DFT results

At the DFT-r2SCAN level, Na hopping between interstitial positions in Ni2Si (nickel silicide) in No. 62 (c > a > b) shows a Q_B(Na, TS) from Bader charge analysis of 0.73 e, a magnetic moment of Na at the transition state of 0 Bohr magnetons, a relaxation volume at the saddle point of 26.7 Å3, a minimum Na-Ni distance at the transition state of 2.22 Å and a minimum Na-Si distance at the transition state of 2.41 Å. At the DFT-r2SCAN level, Na on Ni's site in amorphous Ni50Ta50 (mean over sites) (remark: a learned potential made the glass) shows a net Bader charge of Na of 0.70 e, a Na Bader volume of 6.5 Å3, an atomic magnetic moment of Na of 0 Bohr magnetons and a nearest-neighbor distance of Na of 2.43 Å.